DFT results

With r2SCAN on r2SCAN+rVV10 geometries, we obtain for a Cl atom (bonded to 3 F, and to O of the surface) of intact adsorbed ClF3 on bare (-111) surface of monoclinic ZrO2 (adsorbate coverage of 0.75 per nm²) (remark: at best metastable, as a reacted form is lower; less sure, as electrons probably drifted into a level that the hole pulls down) a Bader charge of Cl (with the core hole, counting its charge) of 1.03 e and an adsorbate's gain of Bader electrons with the core hole (which overstates the charge transfer) of 0.75.
Calculations on interstitial Cl in CoSi in P213 (most stable site, Cl next to 2 Co and 2 Si, host Si displaced off the lattice sites) with r2SCAN yield a Bader charge of Cl of -1.05 e and a Bader volume of Cl of 12.9 Å³.
With r2SCAN on r2SCAN+rVV10 geometries, we obtain for a Cl atom (bonded to 3 Ir of the surface) of reacted SOCl2 (split into ClOS (on Ir and O) and Cl (on Ir)) on (2×2)-O_fcc/Ir(111) at θ_O = 0.25 (adsorbate coverage of 0.98 per nm²) (remark: other products may be lower) a Bader charge of Cl (ground state) of -0.32 e, a Bader charge of Cl (with the core hole, counting its charge) of 0.04 e and an adsorbate's gain of Bader electrons with the core hole (which overstates the charge transfer) of 0.69.
With r2SCAN on r2SCAN+rVV10 geometries, we obtain for a Cl atom (in Cl4Ta; bonded to Ta; Cl-Ta 2.42 Å) of reacted TaCl5 (split into Cl4Ta (on O and Zn) and Cl (on Zn)) on hydroxyl-terminated wurtzite ZnO(0001) with bridging OH at a surface density of 5.6 nm⁻² (adsorbate coverage of 0.92 per nm²) (remark: the slab has an unscreened polarization field; other products may be lower) a Bader charge of Cl (ground state) of -0.64 e, a Bader charge of Cl (with the core hole, counting its charge) of 0.07 e and an adsorbate's gain of Bader electrons with the core hole (which overstates the charge transfer) of 0.27.
Calculations on a Cl atom (bonded to W; accepting 2 H bonds from O; one of 3 alike) of intact adsorbed WOCl4 on hydroxylated α-Al2O3(0001), with 15.3 bridging OH per nm² (coverage 0.73 per nm²) with r2SCAN on r2SCAN+rVV10 geometries (remark: a bond of the surface opens; less sure, as electrons probably drifted into a level that the hole pulls down) yield a Bader charge of Cl (with the core hole, counting its charge) of 0.08 e and an adsorbate's gain of Bader electrons with the core hole (which overstates the charge transfer) of 0.19.
With r2SCAN on r2SCAN+rVV10 geometries, we obtain for a Cl atom (bonded to Si of the surface) of reacted PCl3 (split into Cl2P (on Si) and Cl (on Si)) on Si(100)-2×1 surface saturated with H–Si–Si–OH dimers, all oriented the same way within a row (adsorbate coverage of 0.85 per nm²) (remark: the surface is metastable, as it has a lower form; other products may be lower) a Bader charge of Cl (ground state) of -0.77 e, a Bader charge of Cl (with the core hole, counting its charge) of -0.05 e and an adsorbate's gain of Bader electrons with the core hole (which overstates the charge transfer) of 0.23.
With r2SCAN on r2SCAN+rVV10 geometries, we obtain for a Cl atom (bonded to Mo, and to Rh of the surface; one of 2 alike) of intact adsorbed MoOCl4 on clean Rh(111) (adsorbate coverage of 1.01 per nm²) (remark: at best metastable, as a reacted form is lower) a Bader charge of Cl (ground state) of -0.48 e, a Bader charge of Cl (with the core hole, counting its charge) of -0.01 e and an adsorbate's gain of Bader electrons with the core hole (which overstates the charge transfer) of 0.70.
With r2SCAN on r2SCAN+rVV10 geometries, we obtain for a Cl atom (bonded to Ta) of intact adsorbed TaCl5 on bare MgO(100) (coverage 0.71 per nm²) (remark: a bond of the surface opens) a Bader charge of Cl (ground state) of -0.56 e, a Bader charge of Cl (with the core hole, counting its charge) of 0.09 e and an adsorbate's gain of Bader electrons with the core hole (which overstates the charge transfer) of 0.26.
With r2SCAN on r2SCAN+rVV10 geometries, we obtain for a Cl atom (bonded to Ti of the surface) of reacted SiMe2Cl2 (split into C2H6ClSi (on Ti) and Cl (on Ti)) on clean TiN(100) surface (adsorbate coverage of 0.86 per nm²) (remark: other products may be lower) a Bader charge of Cl (ground state) of -0.70 e, a Bader charge of Cl (with the core hole, counting its charge) of -0.02 e and an adsorbate's gain of Bader electrons with the core hole (which overstates the charge transfer) of 0.42.
With r2SCAN on r2SCAN+rVV10 geometries, we obtain for a Cl atom (in Cl3Ti; bonded to Ti; one of 3 alike) of the adsorbed product of the step O-H* + TiCl4 → O-TiCl3* + HCl on Ge(100)-2×1 surface saturated with H–Ge–Ge–OH dimers, all oriented the same way within a row (adsorbate coverage of 0.78 per nm²) (remark: the product may have lower forms) a Bader charge of Cl (ground state) of -0.55 e, a Bader charge of Cl (with the core hole, counting its charge) of 0.08 e, an adsorbate's gain of Bader electrons with the core hole (which overstates the charge transfer) of 0.22 and a range of the initial-state Cl 2p3/2 shifts over the like atoms (highest less lowest) of 0.31 eV.
Calculations on a Cl atom (in Cl2HSi; bonded to Si) of reacted SiHCl3 (split into Cl2HSi (on Ga and O) and Cl (on Ga)) on adsorbate-free β-Ga2O3(010) (adsorbate coverage of 0.73 per nm²) with r2SCAN on r2SCAN+rVV10 geometries (remark: the surface is metastable, as it has a lower form; other products may be lower) yield a Bader charge of Cl (ground state) of -0.72 e, a Bader charge of Cl (with the core hole, counting its charge) of 0.04 e and an adsorbate's gain of Bader electrons with the core hole (which overstates the charge transfer) of 0.16.